Calculated properties

Compound	Symmetry	System	Functional	Remark	Result
PtSi	Pnma	free-standing 1.17 nm diameter [100] nanowire, 40 atoms per repeat, as Pt20Si20	RPBE on rescaled r2SCAN geometries	not checked against measurements; partly reconstructed from the ideal cut	excess energy over the bulk crystal (0 K) 0.369 eV/atom; excess energy per nominal surface area (0 K) 1.12 J/m²
Al3Ni2	P-3m1	freestanding NW (wire axis ∥ [10-10], D = 0.47 nm), 9 atoms per unit cell, composition Al5Ni4	PBEsol on rescaled r2SCAN geometries	not checked against measurements; partly reconstructed from the ideal cut	excess energy over the bulk crystal (0 K, surplus atoms referred to Ni metal) 1.486 eV/atom; excess energy per nominal surface area (0 K, surplus atoms referred to Ni metal) 2.08 J/m²
AlOs	Pm-3m	freestanding NW (wire axis ∥ [111], D = 0.45 nm), 6 atoms per unit cell, composition Al3Os3	RPBE on rescaled r2SCAN geometries	not checked against measurements	excess energy over the bulk crystal (0 K) 1.703 eV/atom; excess energy per nominal surface area (0 K) 2.20 J/m²
AlSc	Pm-3m	freestanding 3.02 nm thick membrane with (111) surface orientation, made, 31 atomic planes thick, aluminum outermost on each side	r²SCAN	not checked against measurements	excess energy over the bulk crystal (0 K, surplus atoms referred to Al metal) 0.125 eV/atom; excess energy per nominal surface area (0 K, surplus atoms referred to Al metal) 1.58 J/m²